Calculated properties

When the (001) surface of GeSi7C8 (P-4m2) is calculated with r2SCAN (remark: may be polar), the surface energy is 3.24 J/m².

When the (210) surface of RbRaYWO6 (F-43m) is calculated with r2SCAN, the surface energy is 1.18 J/m².